r2SCAN+U gives MgFeTeO6 in P312 an ω_max of 748 1/cm, a frequency of the highest longitudinal optical (LO) mode at the Γ point of 746 1/cm, a centroid of the phonon DOS of 398 1/cm, a Debye temperature from the mean lattice vibrational frequency of 763 K, a maximum phonon gap of 22 1/cm and an energy of zero-point lattice vibrations of 74.0 meV per atom.
DFT-r2SCAN gives CuCrGeS₄ in Imma (remark: may be too low, without LO-TO splitting) an ω_max of 399 1/cm.
DFT-r2SCAN predicts that WMo₃ in R3̄m has a transition temperature Tc calculated with μ* set to 0.10 of 0.65 K and a transition temperature Tc calculated with μ* set to 0.16 of 0.00 K.
HSE06 + SOC predicts that valence-band holes in Ca₂Ag₃AsO₆ in C2/m has a maximum PF/τ at room temperature of 13 ×10¹⁰ W/(m K² s), a maximum PF/τ at 600 K of 36 ×10¹⁰ W/(m K² s) and a maximum PF/τ at 900 K of 54 ×10¹⁰ W/(m K² s).
DFT-r2SCAN predicts that SnO(SO₄) in C2/c has a mean onsite force constant of the tin atoms of 434 N/m, a mean onsite force constant of the sulfur atoms of 1226 N/m and a mean onsite force constant of the oxygen atoms of 350 N/m.
DFT-r2SCAN predicts that Li₂PO₂N in Cmc2₁ has an ω_max of 1188 1/cm, a frequency of the highest longitudinal optical (LO) mode at the Γ point of 1188 1/cm, a centroid of the phonon DOS of 524 1/cm, a Debye temperature from the mean lattice vibrational frequency of 1005 K, a maximum phonon gap of 59 1/cm and an energy of zero-point lattice vibrations of 97.4 meV per atom.
DFT-r2SCAN predicts that Ba₂(BO₃)I in P3̄m1 has a dimensionless Fröhlich hole–LO-phonon coupling strength of 6.8 and an electron polaron coupling constant α of 2.8.
DFT-r2SCAN gives ZnInON in Pmc21 (at 300 K) a phonon frequency below which 50% of the heat is carried for a grain size of 100 nm of 90 1/cm and a phonon frequency below which 90% of the heat is carried for a grain size of 100 nm of 176 1/cm.
r2SCAN+rVV10 predicts that AlPSe₃S in P1 (for T = 600 K) has an ω at 50% κph accumulation of 41 1/cm and an ω at 90% κph accumulation of 123 1/cm.
DFT-r2SCAN predicts that LaHfSbO₆ in P312 (remark: without LO-TO splitting) has a highest phonon wavenumber at q = 0 (without LO–TO splitting) of 660 1/cm.
DFT-r2SCAN gives perovskite zinc metagermanate in Pnma (remark: without LO-TO splitting) a highest phonon wavenumber at q = 0 (without LO–TO splitting) of 759 1/cm.
DFT-r2SCAN predicts that RbGaCr₂O₈ in C2/m has a maximum polar-mode LO frequency ωLO of 1043 1/cm.
DFT-HSE06 gives cobaltous chromate in Cmcm a high-frequency dielectric constant ε∞ of 4.60, an optical refractive index of 2.15, a birefringence Δn of 0.206, a reflectance in the transparent region below the gap of 0.133 and a high-frequency polarizability α∞ of 9.29 Å³ per formula unit.
DFT-r2SCAN predicts that BaBOF₃ in P2₁/c has a square root of the per-axis mean-square displacement (MSD) of Ba at 0 K of 0.038 Å, a square root of the per-axis mean-square displacement (MSD) of B at 0 K of 0.053 Å, a square root of the per-axis mean-square displacement (MSD) of O at 0 K of 0.056 Å and a square root of the per-axis mean-square displacement (MSD) of F at 0 K of 0.065 Å.
DFT-r2SCAN gives Bi14WO24 in P1 a frequency of the most intense Raman mode of 143 1/cm, an area fraction of the most intense Raman line in per cent of 30, an absolute Raman scattering efficiency of the strongest line of 1300 ×10⁻⁹ per cm per sr, a total Raman scattering efficiency S of 4300 ×10⁻⁹ per cm per sr and an average electronic contribution to the dielectric constant of 5.13.
DFT-r2SCAN predicts that Rb₂NbF₆ in P3̄m1 (remark: without LO-TO splitting) has a highest phonon wavenumber at q = 0 (without LO–TO splitting) of 588 1/cm.